GaAs containing 10^19.72 Be atoms/cm³, grown at 750 °C and anion richness 0 (0 = anion-poor, 1 = anion-rich); VASP (PBEsol with hybrid band edges); log10 of the hole concentration in cm⁻³: 19.61; decimal logarithm of the compensation charge density in cm⁻³: 18.67; supersaturation in energy terms: 0.207 eV
zinc-doped AlSb with a dopant concentration of 10^19.3 cm⁻³, annealed at 400 °C after growth at 800 °C, an anion share of 0.9 and a hydrogen partial pressure of 10^−1 bar; VASP (PBEsol with hybrid band edges); log10 of the hole concentration in cm⁻³: 19.29; acceptor transition level relative to the VBM: 0.0335 eV; supersaturation in energy terms: -0.303 eV